At the ωB97M-V//r2SCAN+rVV10 level, NMe3 adsorbed on a free monolayer of MoS2 (not dissociated, surface concentration 0.72E14 cm-2) (remark: not checked against measurements) shows an E_slab+ads − E_slab − E_ads,free of -0.55 eV.